Simulation summary

1. reaction Rh(cod)(Cp)* → Rh(Cp)* + cod* on Rh(211) precovered with 7.3 CO per nm², 1.78 nm² cell, cod: 1,5-cyclooctadiene: harmonic transition-state theory on RPBE//rev-vdW-DF2 (remark: an adsorbate's ring lies on the surface, and has nearly left its metal; the barrier may be far too high, as the path may not begin at the reactant's lowest pose; DFT didn't follow the whole path; may be too fast, as any rise to the separated fragments isn't counted; the reactant is unbound in this method, so this means little) log10 of the forward rate constant in s⁻¹ (200 °C) -3.7, log10 of the forward rate constant in s⁻¹ (300 °C) -0.8, log10 of the forward rate constant in s⁻¹ (400 °C) 1.3
2. Langmuir–Hinshelwood step cyclo[CCCH₂CH₂CCH(O)CH₂CH₂](a) + O(a) → cyclo[CCCH₂CH₂CH(O)CCH₂CH](a) + OH(a) over Ir(100): harmonic transition-state theory on optB88-vdW//rev-vdW-DF2 (remark: the same calculation in rev-vdW-DF2 missed its lab check on barriers) log10 of the forward rate constant in s⁻¹ (200 °C, per site at unit coverages) -4.0, log10 of the forward rate constant in s⁻¹ (300 °C, per site at unit coverages) -1.0, log10 of the forward rate constant in s⁻¹ (400 °C, per site at unit coverages) 1.1, log10 of the backward rate constant in s⁻¹ (300 °C, per site at unit coverages) -3.2
3. splitting of surface-bound HCOOH into surface-bound HCOO and H on the ruthenium (101̄5) surface already carrying 1.8 cyclopentadienyl ligands per square nanometer, periodic surface cell of 1.69 square nanometres: harmonic transition-state theory on optB88-vdW//rev-vdW-DF2 (remark: the same calculation in rev-vdW-DF2 missed its lab check on clean surfaces' barriers) log10 of the forward rate constant in s⁻¹ (200 °C) 12.0, log10 of the forward rate constant in s⁻¹ (300 °C) 12.4, log10 of the forward rate constant in s⁻¹ (400 °C) 12.6, log10 of the backward rate constant in s⁻¹ (300 °C, per site at unit coverages) -1.7
4. the reaction SiH(CH3)3* → Si(CH3)3* + H* on Mo(110) precovered with 5.3 Br per nm², 1.12 nm² cell: harmonic transition-state theory on r2SCAN+rVV10//rev-vdW-DF2 (remark: the same calculation in rev-vdW-DF2 missed its lab check on clean surfaces' barriers; the layer rearranges into a higher form than its reference, and a lower one may exist; may be too fast, as any rise to the separated fragments isn't counted) log10 of the forward rate constant in s⁻¹ (200 °C) 11.1, log10 of the forward rate constant in s⁻¹ (300 °C) 11.2, log10 of the forward rate constant in s⁻¹ (400 °C) 11.3
5. the reaction Si2Cl6* → 2 SiCl3* on Si-terminated tetragonal MoSi2(112) precovered with 3.0 (Cp) per nm², 1.65 nm² cell: harmonic transition-state theory on rev-vdW-DF2 (remark: this method missed its lab check on clean surfaces' barriers; the surface itself rearranges; the layer rearranges into a higher form than its reference, and a lower one may exist; the search may have missed a lower arrangement of the layer; DFT didn't follow the whole path; may be too fast, as any rise to the separated fragments isn't counted; further bonds break past the saddle) log10 of the forward rate constant in s⁻¹ (200 °C) -8.9, log10 of the forward rate constant in s⁻¹ (300 °C) -5.3, log10 of the forward rate constant in s⁻¹ (400 °C) -2.7, log10 of the reaction probability per collision from the gas (300 °C, if the layer doesn't block it) -17.3